First-principles data

DFT-r2SCAN run on InGaZnO4 in a low-density amorphous state at 5.24 g/cm³, O atom (bonded to 2 In and 2 Zn at 1.88 to 2.27 Å), quenched structure 5, no defects (remark: such values missed their lab check; a learned potential made the glass) finished: ¹⁷O NMR quadrupolar coupling parameter C_Q = -0.72 MHz, electric-field-gradient (EFG) asymmetry η = 0.88